First-principles data

Pt3AgRu4 (P2/m, No. 10) | PBEsol | density of electronic states g(E) within roughly 0.2 eV on either side of the Fermi level 1.101 states/eV per atom
Mn2RhN (P-6m2, No. 187) | r2SCAN (remark: doubtful: a missing or small moment may come from starting with too little spin, or none) | density of electronic states g(E) within roughly 0.2 eV on either side of the Fermi level 1.129 states/eV per atom | Fermi velocity averaged over the Fermi surface 2.744 10⁵ m/s
Ir3Pt2Al5 (P4/mmm), -1% biaxial strain in the (001) plane | SCAN | density of electronic states g(E) within roughly 0.2 eV on either side of the Fermi level 0.243 states/eV per atom
fluorite-type purple plague, under biaxial strain of -1% in the (111) plane | HSEsol | density of electronic states g(E) within roughly 0.2 eV on either side of the Fermi level 0.260 states/eV per atom | Fermi velocity averaged over the Fermi surface 12.56 10⁵ m/s
Cd2SeTe (P4/nmm, No. 129), [100] axis strained by +3%, remaining dimensions unchanged | PBEsol | density of electronic states g(E) within roughly 0.2 eV on either side of the Fermi level 0.359 states/eV per atom | energy difference ΔE with respect to the unstrained lattice 5.680 meV/atom | uniaxial tensile stress (negative in compression) 2.475 GPa
TaSi2 (tantalum disilicide) (C2/m, No. 12) | PBEsol | density of electronic states g(E) within roughly 0.2 eV on either side of the Fermi level 0.545 states/eV per atom
La4Au3Pb (Pmm2, No. 25), fixed La4Au3Ge cell | mBEEF | density of electronic states g(E) within roughly 0.2 eV on either side of the Fermi level 0.849 states/eV per atom
CoAgSb6 (R-3, No. 148) | HISS+SOC | density of electronic states g(E) within roughly 0.2 eV on either side of the Fermi level 0.412 states/eV per atom
RhCo3Ni2 (Amm2), -2.4% biaxial strain in the (001) plane | PBEsol | density of electronic states g(E) within roughly 0.2 eV on either side of the Fermi level 0.935 states/eV per atom | electron spin polarization in an energy window around E_F -52.93 % | largest on-site spin moment 1.756 μB | energy difference ΔE with respect to the unstrained lattice 17.91 meV/atom | direction-averaged in-plane stress σ_ip (positive for tension) -10.95 GPa
Ru2B3 (P63/mmc, No. 194), P = 15 GPa | r2SCAN+rVV10 | density of electronic states g(E) within roughly 0.2 eV on either side of the Fermi level 0.177 states/eV per atom
Ti3VRu2Si4 (Amm2), -1.5% uniaxial strain along [010] | PBEsol | density of electronic states g(E) within roughly 0.2 eV on either side of the Fermi level 0.720 states/eV per atom | electron spin polarization in an energy window around E_F 12.64 % | largest on-site spin moment 0.495 μB | energy difference ΔE with respect to the unstrained lattice 2.918 meV/atom | uniaxial tensile stress (negative in compression) -4.427 GPa
TiCoGe (P-62m, No. 189), P = 2.5 GPa | MS2 | density of electronic states g(E) within roughly 0.2 eV on either side of the Fermi level 0.507 states/eV per atom | electron spin polarization in an energy window around E_F 3.14 % | largest on-site spin moment 0.881 μB
CeRuSbO (P4/nmm) | HSE06 | density of electronic states g(E) within roughly 0.2 eV on either side of the Fermi level 0.185 states/eV per atom | electron spin polarization in an energy window around E_F -0.98 % | largest on-site spin moment 0.917 μB
Ir4Co5Ni (P-6m2, No. 187) | MS-B86bl | density of electronic states g(E) within roughly 0.2 eV on either side of the Fermi level 1.040 states/eV per atom | electron spin polarization in an energy window around E_F -21.35 % | largest on-site spin moment 1.882 μB
MgZrZn (P4/nmm), +1.5% shear strain between [100] and [001] | BLYP | density of electronic states g(E) within roughly 0.2 eV on either side of the Fermi level 0.622 states/eV per atom | energy difference ΔE with respect to the unstrained lattice 0.613 meV/atom | tangential stress 0.621 GPa
Ir2Cu4Al (C2/m, No. 12) | LDA | density of electronic states g(E) within roughly 0.2 eV on either side of the Fermi level 0.367 states/eV per atom
Zr2SiGe3 (C2), on the lattice of Ti2SiGe3 | AM05 | density of electronic states g(E) within roughly 0.2 eV on either side of the Fermi level 0.298 states/eV per atom
ZrAgSn (P-62m, No. 189), fixed ZrAgAl cell | r2SCAN | density of electronic states g(E) within roughly 0.2 eV on either side of the Fermi level 0.697 states/eV per atom | G_H 38.33 GPa | VRH Young's modulus 107.5 GPa | C11 236.0 GPa | C12 181.9 GPa | C13 161.6 GPa
Ni2AuZn (I4/mmm) | r2SCAN-L (remark: doubtful: the average over energy may be far from the value at the Fermi level itself, and can even change the other way) | density of electronic states g(E) within roughly 0.2 eV on either side of the Fermi level 0.887 states/eV per atom
MnFePt4Ga2 (P4/mmm, No. 123) | HISS | density of electronic states g(E) within roughly 0.2 eV on either side of the Fermi level 0.198 states/eV per atom | electron spin polarization in an energy window around E_F -29.88 % | largest on-site spin moment 4.345 μB
Sr5CaLi4 (P4/mmm, No. 123) | PBEsol | density of electronic states g(E) within roughly 0.2 eV on either side of the Fermi level 1.012 states/eV per atom
Hf4Co (Ibam, No. 72) | rMS-RPBEl | density of electronic states g(E) within roughly 0.2 eV on either side of the Fermi level 1.089 states/eV per atom
LaIrPb2 (Cmcm, No. 63) | optB86b-vdW | density of electronic states g(E) within roughly 0.2 eV on either side of the Fermi level 0.577 states/eV per atom
V4WC4O (R-3m) | PBEsol | density of electronic states g(E) within roughly 0.2 eV on either side of the Fermi level 0.640 states/eV per atom | G_H 137.1 GPa | VRH Young's modulus 357.8 GPa | C11 526.9 GPa | C12 182.1 GPa | C13 217.7 GPa